1. Al<sub>5</sub>Ni<sub>2</sub>Ta (I4/mmm): DFT-LDA (remark: doubtful: it includes the strain energy of another functional's geometry) formation energy -0.48 eV per atom
2. β-indium monoselenide (P6<sub>3</sub>/mmc), Mn atom occupying an In lattice site (Mn<sub>In</sub>), 1 in 16: r²SCAN+D3(BJ) substitution energy 0.49 eV
3. Ga<sub>2</sub>Ir<sub>2</sub>La (I4/mmm): SG4 electronic DOS in a window of about ±0.4 eV centered on the Fermi energy 0.464 states/eV per atom
4. AlNi<sub>2</sub>Pt<sub>6</sub>, film, in (001) orientation,, about 8 Å thick (on the ordered crystal's own axes), with Rh for the outermost Pt: DFT-LDA workfunction 5.13 eV
5. Rh3Ga4 (R-3m): HSE06 hybrid DFT electronic DOS in a window of about ±0.4 eV centered on the Fermi energy 0.355 states/eV per atom
6. Pt<sub>2</sub>Se<sub>3</sub>Te (P3m1), neutral Te-on-Pt antisite (Te<sub>Pt</sub>) (site 4 of 4), 36-atom cell, from the pure elements: BEEF-vdW (remark: doubtful: it includes the strain energy of another functional's geometry) defect formation enthalpy ΔH<sub>f</sub> 1.76 eV
7. Ru<sub>2</sub>Ti<sub>3</sub> (101) surface (P4/mmm), 9.0 Å film: DFT (PBEsol) electronic DOS in a window of about ±0.2 eV centered on the Fermi energy 0.866 states/eV per atom
8. Mo<sub>6</sub>W<sub>5</sub>Ta (001) surface (Immm), 6.7 Å film: EAM (force field) surface energy σ 2.38 J/m^2
9. GaAgSTe (010) surface (Cc), 4.2 Å film: r2SCAN meta-GGA ionization energy 5.92 eV
10. IrRaNaH<sub>6</sub> (F-43m), neutral interstitial O (O<sub>i</sub>), 36-atom cell: PBEsol+D3(BJ)-ATM theoretical maximum gap around the Fermi energy 1.985 eV, theoretical energy gap between occupied and unoccupied states 0.000 eV
11. BaNiO3 (P63mc), Zn substituting for Ni, 1 in 6: DFT (PBEsol) substitution energy 1.65 eV
12. SnLa<sub>4</sub>AsS<sub>2</sub> (P2/m), neutral missing La atom (v<sub>La</sub>) (next to 1 As, 3 S and 2 Sn), 32-atom cell: r²SCAN+SOC electronic DOS in a window of about ±0.4 eV centered on the Fermi energy 0.340 states/eV per atom
13. Tl<sub>2</sub>SrO<sub>2</sub> (R-3m), atomically thin sheet, 1 layer: r²SCAN+D3(BJ) cleavage energy E<sub>cl</sub> 0.38 J/m^2
14. CrMo (311) surface (Fd-3m), 5.4 Å film: r2SCAN meta-GGA workfunction 4.03 eV
15. PdBa<sub>2</sub>S (Imma): DFT (PBEsol) formation energy -1.20 eV per atom
16. PdBa<sub>2</sub>Ge (11-20) surface (R3m), 9.0 Å film: r²SCAN+SOC (remark: doubtful: it includes the strain energy of another functional's geometry) surface energy σ 0.57 J/m^2